First-principles data

When the dissociation of adsorbed SiCl4 into adsorbed SiCl3 and adsorbed Cl on the Si-terminated (111) surface of NiSi2 precovered with 5.2 Cl per nm² (slab area 1.15 × 10⁻¹⁴ cm² per cell) is calculated with r2SCAN+rVV10//rev-vdW-DF2 (remark: the same calculation in rev-vdW-DF2 missed its lab check on clean surfaces' barriers; it binds differently on the clean surface), the ΔE_a,app (covered − clean), with gas-phase reference states is 0.53 eV.